Calculations on MgZrPd₆ in P4/mmm with r²SCAN yield a Zr quadrupolar coupling magnitude of 2.58 MHz and a highest pure quadrupole resonance frequency of zirconium of 0.775 MHz. With r2SCAN+rVV10, we obtain for BaZrSeS₂ in P4/mmm a S quadrupolar coupling magnitude of 1.59 MHz and a highest pure quadrupole resonance frequency of sulfur of 0.869 MHz. With r2SCAN+rVV10, we obtain for InGa₄Te₇ in Pmn2₁ an E above hull of 77 meV per atom, an E_coh of 3.01 eV atom⁻¹, a theoretical density of 5.35 g/cm^3 and a formation enthalpy with spin-orbit coupling of -0.314 eV atom⁻¹. With r²SCAN, we obtain for NaAuS₃ in C2/c a hole effective mass m_h* at 8° from [100] of 0.62 m0, a hole effective mass at 8° from the normal to the ab plane of 1.9 m0 and a hole effective mass along b of 4.5 m0.